Simulation summary

ordered Mg0.5Zn1.5LaGa2 (C222), Si-on-Ga substitution (Si_Ga) (site 2 of 3), 1 in every 12 substituted | HSE06 | electronic DOS in a window of about ±0.4 eV centered on the Fermi energy 0.264 states/eV per atom
Ag2In3Sn3 (C222) | PBEsol | electronic DOS in a window of about ±0.4 eV centered on the Fermi energy 0.386 states/eV per atom